Computed values

crystal & system & functional & remark & Ir 4f7/2 binding energy (referenced to the Fermi level, calibrated to one measured line) [eV] & Ir 4f7/2 relative binding energy (substrate line set to zero) [eV] \\
\hline
Ir(111), with a quarter layer of O in fcc hollows (2×2) & surface Ir atom (bonded to H and 9 Ir, and to Si of the adsorbate; 1.1 Å below the adsorbate-free surface's top heavy atom) beside reacted SiH4 (split into SiH2 (on Ir and O) and 2 × H (on Ir)), coverage 0.98 per nm² & RPBE ΔSCF on r2SCAN+rVV10 geometries & its lab check passed, but had no case like this; other products may be lower & 60.71 & -0.10 \\